Simulation summary

Crystal, System, Functional, Remark, Result
thermal ALD cycle MoO2I2 / purge / N2H4 / purge for Mo on Mo(321), "doses: 10 Pa for 2 s then 100 Pa for 10 s, with 5 s purges", a mean-field microkinetic model on optB88-vdW//rev-vdW-DF2 (worse than guessing on published processes), "this model missed its lab check; every site acts as a step edge in the model; saturation is unsure, as dense layers rebuild the surface; no growth of Mo, with solid MoO2 favoured; that may be false, as this functional puts deposition too far uphill; the precursor alone deposits more if its residues can form a compound", net Mo growth per cycle (300 °C) 0.00 atoms/nm²
"thermal ALD of MoSi2 on Si-terminated tetragonal MoSi2(112) from Mo((CH3)3CN)2(N(CH3)2)2, then Si2Cl6, then H2", "doses: 10 Pa for 2 s then 100 Pa for 10 s then 100 Pa for 10 s, with 5 s purges", a mean-field microkinetic model on RPBE//rev-vdW-DF2 (worse than guessing on published processes), "this model missed its lab check; growth from the precursor alone may be false; the model has no sink for the precursor's carbon, so any that stays limits growth; some by-products' volatility is assumed; saturation is unsure, as dense layers rebuild the surface; no growth of MoSi2; that may be false, as this functional puts deposition too far uphill", net Mo growth per cycle (400 °C) 0.00 atoms/nm²; net Si growth per cycle (400 °C) 0.00 atoms/nm²
"Mo3Si thermal ALD with alternating MoF5 and SiH3N(CH3)2 pulses, MoF5 first, on Si-terminated Mo3Si(110)", "doses: 10 Pa for 2 s then 100 Pa for 10 s, with 5 s purges", a mean-field microkinetic model on RPBE//rev-vdW-DF2 (worse than guessing on published processes), "this model missed its lab check; growth from the precursor alone may be false; some by-products' volatility is assumed; saturation is unsure, as dense layers rebuild the surface; self-limited growth, off the film's composition; the amount may depend on the film's assumed reach", net Mo growth per cycle (200 °C) 2.3 atoms/nm²; net Si growth per cycle (200 °C) 4.6 atoms/nm²; net Mo growth per cycle (300 °C) 6.5 atoms/nm²; net Si growth per cycle (300 °C) 13 atoms/nm²; net Mo growth per cycle (400 °C) 6.1 atoms/nm²; net Si growth per cycle (400 °C) 12 atoms/nm²